Formula & Space group & Functional & Result \\
\hline
Lu2CuSi3 & No. 44 & isotropic Eliashberg theory in PBEsol & superconducting Tc within the isotropic approximation to Eliashberg theory 0.0 K \\
La3Ga & No. 221 & DFT-r2SCAN & D_calc 6.70 g/cm^3; energy above the convex hull of competing phases 62 meV atom⁻¹; N(EF) 1.39 per eV per atom \\
strontium orthoplumbate & No. 55 & DFT-HSE06 & net magnetic moment μ 0.0 Bohr magnetons per atom \\
HfBeSi & No. 194 & DFT-PBEsol & net magnetic moment μ 0.0 Bohr magnetons per atom \\